With r²SCAN, we obtain for CaThAs2O8 (space group I-4) a crystallographic density Dx of 6.12 g/cc and an atomisation energy per atom of 5.59 eV/atom. Experimentally, Ca0.5Th0.5AsO4 (alloy, zircon, I41/amd) has a density of 5.489 g/cm³ (X-ray density from lattice constants).

With r²SCAN, we obtain for La2Po3 (space group R-3m) a calculated band-gap energy of 1.40 eV.

With r²SCAN, we obtain for TiHf2O6 (space group P-1) an E_form of -3.61 eV/atom.

Calculations on WKO3F (space group P-6) with r²SCAN yield an electronic dielectric permittivity εel (r2SCAN meta-GGA) of 3.14.

With r²SCAN, we obtain for GeIrO4 (space group Pmma) a crystallographic density Dx of 9.06 g/cc, a formation energy ΔEcp relative to the most competing phases of 49 meV atom⁻¹, an atomisation energy per atom of 5.06 eV/atom and a density of states at the Fermi energy of 0.24 per eV per atom.

With r²SCAN, we obtain for Al2HgTe4 (space group Pmn2_1) a crystallographic density Dx of 5.53 g/cc, a formation energy ΔEcp relative to the most competing phases of 11 meV atom⁻¹ and an atomisation energy per atom of 2.86 eV/atom. When Al2HgTe4 (phase not stated) is measured, the density is 5.81 g/cm³ (structure assignment uncertain).

Calculations on BiAl4Ti6 (space group P4/nmm) with r²SCAN yield a modulus of rigidity of 46 GPa and a modulus of elasticity of 122 GPa.

Calculations on CuBi3O5 (space group P2_1/m) with r2SCAN+U+rVV10 yield a net spin moment of 0.00 μB per atom.

Calculations on ZrInCuS3 (space group Cmcm) with r²SCAN yield a mean atomic volume of 21.1 Å³/atom.

With r2SCAN+rVV10, we obtain for Nb3I7 (space group Cmce) an E_form of -0.62 eV/atom.

Calculations on Ta3Cs2IO12 (space group P4_332) with r²SCAN yield a bulk modulus K of 123 GPa.

Calculations on TlBa6Lu2Ta3O18 (space group P-3) with r²SCAN yield a crystallographic density Dx of 8.23 g/cc, a formation energy ΔEcp relative to the most competing phases of -1 meV atom⁻¹ and an atomisation energy per atom of 6.45 eV/atom.

Calculations on Os3Y4Ca5O18 (space group Pc) with r²SCAN yield a calculated Eg (direct) of 0.32 eV.

Calculations on Mn3Pb2O8 (space group R-3m) with r2SCAN+U+rVV10 yield a mean atomic volume of 13.4 Å³/atom.

With r²SCAN, we obtain for the O_i defect in tetragonal Cu3YBa2O6 an E_bind (single O interstitial) of 1.12 eV, a ΔV_rel(O_i) of 0.1 Å³, a M_tot(host cell + one O atom) − M_tot(host cell) of 0.00 Bohr magnetons and a magnitude of the relaxation volume of a single O interstitial of 0.1 Å³.

Calculations on AlPd2Te (space group P4/nmm) with r²SCAN yield an E_form of -0.63 eV/atom.

With r²SCAN, we obtain for Sc14K4S21 (space group C2/m) a mean atomic volume of 22.7 Å³/atom.

With r2SCAN+U ΔSCF, scaled to measurement, we obtain for YAG (yttrium aluminum garnet) (space group Ia-3d) an est. first 4f-to-5d transition energy of Ce(III) in absorption of 2.67 eV.

With r²SCAN, we obtain for Ga3Ni2Co (space group P-3m1) a crystallographic density Dx of 8.91 g/cc, a formation energy ΔEcp relative to the most competing phases of 59 meV atom⁻¹, an atomisation energy per atom of 4.05 eV/atom and a density of states at the Fermi energy of 0.34 per eV per atom.

Calculations on Zn6Ho2Si3 (space group P-62m) with r²SCAN yield a modulus of rigidity of 62 GPa and a modulus of elasticity of 154 GPa.

With r2SCAN+rVV10, we obtain for boron nitride (space group Fmm2) an electron effective mass in the lightest direction of 0.22 m_e, an electron effective mass in the heaviest direction of 2.25 m_e, an energy separation between the CBM and the opposite-spin conduction band edge of 0.00 eV, a hole effective mass in the lightest direction of 0.67 m_e, a maximum eigenvalue of the hole effective-mass tensor of 1.94 m_e and an absolute VBM offset between spin channels of 0.00 eV.

Calculations on the (001) surface of SnGaCo4Mg3Ge3 (space group P4/nmm) (slab: large) with r²SCAN yield a r²SCAN adsorption energy of C of 2.31 eV, a ΔE_ads(CH3) at the r²SCAN level of 0.59 eV and a r²SCAN adsorption energy difference ΔE_C − ΔE_CH3 of 1.73 eV.

Calculations on In2AgRbO4 (space group P-3m1) with HSE06 yield a calculated band-gap energy of 2.18 eV.

Calculations on CuPt (space group P4/mmm) with r²SCAN yield a net spin moment of 0.00 μB per atom.

With r2SCAN+U, we obtain for Mn3Co2O9 (space group P-1) a net spin moment of 0.00 μB per atom.

With r²SCAN, we obtain for the (103) surface of GaBeCdCuTe4 (space group I-4) (remark: may be polar) a surface energy σ of 0.52 J/m2.

Calculations on Re8Al7Si9 (space group P4mm) with r²SCAN yield a net spin moment of 0.00 μB per atom.

Calculations on SrGa2O4 (space group I-4) with r²SCAN yield a net spin moment of 0.00 μB per atom.

Calculations on rubidium hydroxide (space group Cmc2_1) with r²SCAN yield a modulus of rigidity of 13 GPa and a modulus of elasticity of 33 GPa.

With r²SCAN, we obtain for a neutral O vacancy in Al4SiO8 (space group C2/m) a change in net magnetic moment per vacancy of 0.00 Bohr magnetons.

With the RPA on formation and cohesion (on r2SCAN's orbitals), we obtain for Ir2MnW (space group P4/mmm) (remark: from α-Mn) a formation energy in the random phase approximation of -0.36 eV/atom.

Calculations on MgPH (space group Pnma) with HSE06 yield an E_form of -0.38 eV/atom.